DFT results

Crystal & Space group & System & Functional & Remark & Relaxation volume (charge +1, Fermi level at the valence band top) [Å³] & Relaxation volume (charge +1, Fermi level at the conduction band bottom) [Å³] & Slope of the formation energy with tensile biaxial strain in the (001) plane (charge +1, Fermi level at the valence band top) [meV/%] & Slope of the formation energy with tensile strain under uniaxial stress along [100] (charge +1, Fermi level at the valence band top, minimum over orientations) [meV/%] & Slope of the formation energy with tensile strain under uniaxial stress along [100] (charge +1, Fermi level at the valence band top, maximum over orientations) [meV/%] \\
\hline
α-Al2O3 & R-3c, no. 167 & O–Hf complex (O(i)–Hf(Al)), in its lowest form at each charge & DFT-HSE06 & not checked against measurements & 19.3 & 27.5 & -450 & -293 & -41 \\